| crystal | symmetry | case | method | remark | minimum vertical separation between the two lowest conduction bands near the CBM (HSE06) [eV] |
|---|---|---|---|---|---|
| wurtzite-derived CdGeN₂ | - | carriers: electrons | DFT-HSE06 | or more | 3 |
| ordered Hg₀.₈₇₅Cd₀.₁₂₅Ga₂O₄ | P4̄3m, no. 215 | carriers: electrons | DFT-HSE06 | or more | 3 |